Simulation summary

At the PBEsol ΔSCF on r²SCAN geometries level, a defect pair of cadmium incorporated on the gallium sublattice and the gallium vacancy in gallium(III) phosphide (charge -2, atom: Ga with 4 P at 2.36 to 2.63 Å, 3.5 Å from the defect) (remark: such values missed their lab check, which had only other elements; one k-point can split like atoms by about 0.3 eV) shows a ΔE$_B$(Ga 2p) relative to the perfect crystal of -0.25 eV. According to LDA, layered hexagonal (held flat) ZnO with Al on 12.5% of the cation sites and compensating vacancies on 6.25% of the cation sites (stress-free, one quasi-random Zn39Al6O48 cell) has a cell length a of 3.346 Å and a c of 4.362 Å. At the LDA level, lanthanum-doped Hf$_{0.5}$Zr$_{0.5}$O$_2$, antipolar orthorhombic phase (Pbca), 12.5% of cation sites doped, 3.12% of oxygen sites vacant as compensation (clamped to the polar phase's (001) plane at 0% biaxial strain, in its own lowest orientation, one quasi-random Hf14Zr14La4O62 cell) (remark: not checked against measurements) shows a pseudocubic short-axis length of 5.067 Å, an intermediate-length cell edge in the pseudocubic setting of 5.099 Å and a longest cell edge in the pseudocubic setting of 5.228 Å. At the r²SCAN+rVV10 level, the reaction O-AlMe(OiPr)* + O → O-AlMe(OCMe2)* + OH (hydrogen abstraction by a radical; following O-H* + AlMe2(OiPr) → O-AlMe(OiPr)* + CH4; the grafted Al is bonded to one O and one OH of the surface) on hydroxylated α-Al$_2$O$_3$(0001) surface bearing 15.3 bridging OH per nm² (1.37 nm² cell) (remark: not checked against measurements; other bonds change too) shows a reaction energy from separated reactants to separated products of -0.65 eV.